r2SCAN+rVV10 predicts that O-adsorbed Ru(10-10) (θ = 1.1 O/nm², initially adsorbate-free surface) (0.92 nm² surface cell) (remark: its electronic state is in doubt; r2SCAN+rVV10's magnetism here may be an artefact) has a back-bond scission count per cell of 0.0.
r2SCAN+rVV10 predicts that hydroxyl-terminated anatase TiO<sub>2</sub>(001) (4.7 μ1-OH nm⁻²) after HF adsorption at 3.1 nm⁻² (1.28 nm² surface cell) has a back-bond scission count per cell of 0.0.
r2SCAN+rVV10 gives Cl-adsorbed Cu(100) (θ = 11.8 Cl/nm², initially adsorbate-free surface) (1.01 nm² surface cell) (remark: a rebuilt layer, which a real surface needn't reach) a back-bond scission count per cell of 20.
r2SCAN+rVV10 gives initially bare Al(110), after adsorbing 17.8 F per nm² (0.90 nm² cell) (remark: a rebuilt layer, which a real surface needn't reach) a back-bond scission count per cell of 36.
r2SCAN+rVV10 predicts that H-terminated Ge(111) (one H per top Ge atom) with 4.8 H per nm² replaced by I (1.25 nm² surface cell) has a back-bond scission count per cell of 0.0.
r2SCAN+rVV10 gives initially bare Mo(110), after adsorbing 14.3 N per nm² (0.84 nm² cell) (remark: a rebuilt layer, which a real surface needn't reach) a back-bond scission count per cell of 8.
r2SCAN+rVV10 gives the β-Si<sub>3</sub>N<sub>4</sub> (10-10) facet modified from the bare state by swapping out 2 N for 3 O at a coverage of 4.5 swaps per nm² (1.32 nm² surface cell) (remark: a rebuilt layer, which a real surface needn't reach; the slab may be too thin) a back-bond scission count per cell of 6.
r2SCAN+rVV10 gives the otherwise clean, siloxane-terminated (0001) surface of α-quartz SiO<sub>2</sub> at an adsorbed HCl coverage of 2.8 nm⁻² (1.44 nm² surface cell) (remark: a rebuilt layer, which a real surface needn't reach) a back-bond scission count per cell of 4.
r2SCAN+rVV10 gives initially bare wurtzite ZnO(10-10), after adsorbing 6.0 H per nm² (1.34 nm² cell) a back-bond scission count per cell of 0.0.
r2SCAN+rVV10 gives initially bare CoSi2(111), ending in a Si-Co-Si trilayer, after adsorbing 3.6 H per nm² (1.10 nm² cell) a back-bond scission count per cell of 0.0.
r2SCAN+rVV10 gives originally bare NiO(100) in which 0.7 O per nm² were replaced by 2 Cl apiece (1.38 nm² surface cell) a back-bond scission count per cell of 0.0.
r2SCAN+rVV10 gives RuAl(110) slab, initially bare, with Br surface coverage of 12.0 atoms per square nanometre (1.00 nm² surface cell) (remark: a rebuilt layer, which a real surface needn't reach; r2SCAN+rVV10's magnetism here may be an artefact) a back-bond scission count per cell of 6.